DFT results

Compound & Space group & System & Functional & Remark & Result \\
\hline
DyAu₃Ga₂ & P6/mmm & - & MACE-MPA-0 (machine-learned potential) & - & bulk modulus 91 GPa \\
Al2SiSe & I-42d & - & DFT (PBEsol) & - & elastic Debye temperature 383.8 K \\
Cu$_{6}$Zn$_{2}$N & Fm$\bar{3}$m, No. 225 & - & PET-OMat-S (machine-learned potential) & - & bulk modulus 126 GPa \\
MnGa & Cmcm, No. 63 & - & PET-OMat-S (machine-learned potential) & - & volume 14.2 Å³/atom \\
Ta2WSnTe8 & P3m1 & - & rVV10 & - & computed band gap 0.00 eV \\
ZrTaSnS6 & P3m1 & - & HISS & - & density of states within about 0.2 eV of the Fermi level 0.222 states/eV per atom \\
Mg$_{3}$Zn$_{2}$S$_{5}$ & C2/m, No. 12 & - & GW (G0W0 from r2SCAN) & - & computed smallest direct gap 2.742 eV \\
Ti$_{2}$PtAl$_{3}$ & R$\bar{3}$m, No. 166 & - & EAM (force field) & doubtful: it relaxed to a cell whose proportions differ from the given one's by over 8% & elastic constant C44 28.66 GPa; Poisson's ratio (Hill average) 0.375; longitudinal speed of sound in a polycrystal 4.611 km/s; transverse speed of sound in a polycrystal 2.065 km/s; elastic Debye temperature 271.6 K \\
AlBNP & Pmc2$_{1}$, No. 26 & - & HSE12s & - & computed smallest direct gap 1.891 eV \\
Sr$_{4}$PbSe$_{5}$ & I4/m, No. 87 & lattice fixed to that of Sr$_{4}$PbS$_{5}$ & DFT (r2SCAN) & - & mean distance to the nearest neighbour 3.008 Å; mean distance from the Se site to its 6 nearest neighbours 3.016 Å \\
Ir$_{4}$PtAl$_{5}$ & P4/mmm, No. 123 & - & PET-MAD-S 1.6 (machine-learned potential) & doubtful: it relaxed to a cell whose proportions differ from the given one's by over 8% & elastic constant C44 123.7 GPa; Poisson's ratio (Hill average) 0.308; longitudinal speed of sound in a polycrystal 4.808 km/s; transverse speed of sound in a polycrystal 2.530 km/s; elastic Debye temperature 352.3 K \\
MgAgSe$_{2}$O$_{6}$ & C2/m, No. 12 & - & SCAN & - & density of states within about 0.2 eV of the Fermi level 0.238 states/eV per atom \\